Within LDA, the (11-20) surface of Ge3C (R-3m) (9.1 Å film) is found to have an electronic DOS in a window of about ±0.2 eV centered on the Fermi energy of 0.329 states/eV per atom.